DFT results

With PET-OMAD-S (machine-learned potential), we obtain for Ta2NbW5 (space group Pmm2, orthorhombic) a formation enthalpy of 0.07 eV/atom.

With DFT-LDA, we obtain for Al2CS (space group P-4m2) (remark: doubtful: it includes the strain energy of another functional's geometry) a formation enthalpy of -0.61 eV/atom.